{"formula": "RbCaVO4", "sg": "P21/m", "xc": "an optimally tuned hybrid (PBE-based, with a spin-orbit correction)", "calculated excess of the least direct gap over the band gap, by the optimally tuned hybrid [eV]": 0.00}
{"formula": "Sr8Hf3Ge5O24", "sg": "I41/a, #88", "xc": "an optimally tuned hybrid (PBE-based, with a spin-orbit correction)", "calculated excess of the least direct gap over the band gap, by the optimally tuned hybrid [eV]": 0.00}
{"formula": "BaSrAlTaO6", "sg": "P63/mmc, #194", "xc": "an optimally tuned hybrid (PBE-based, with a spin-orbit correction)", "calculated excess of the least direct gap over the band gap, by the optimally tuned hybrid [eV]": 0.00}
{"formula": "parawollastonite (CaSiO3)", "xc": "an optimally tuned hybrid (PBE-based)", "calculated excess of the least direct gap over the band gap, by the optimally tuned hybrid [eV]": 0.02, "tuned share of exact exchange at short range [%]": 37.1, "spread of the Wannier function that it's tuned on [Å²]": 0.93}
{"formula": "KAg2SbS4", "sg": "I-42m, #121", "xc": "an optimally tuned hybrid (PBE-based, with a spin-orbit correction)", "calculated excess of the least direct gap over the band gap, by the optimally tuned hybrid [eV]": 0.89}
{"formula": "YCd2AsSe2", "sg": "P-3m1, #164", "xc": "an optimally tuned hybrid (PBE-based, with a spin-orbit correction)", "calculated excess of the least direct gap over the band gap, by the optimally tuned hybrid [eV]": 0.03}
{"formula": "CdCl2", "sg": "R-3m, #166", "xc": "an optimally tuned hybrid (PBE-based, with a spin-orbit correction)", "calculated excess of the least direct gap over the band gap, by the optimally tuned hybrid [eV]": 0.19}
{"formula": "CaLu2ZrSeS5", "sg": "Cm, #8", "xc": "an optimally tuned hybrid (PBE-based, with a spin-orbit correction)", "calculated excess of the least direct gap over the band gap, by the optimally tuned hybrid [eV]": 0.46}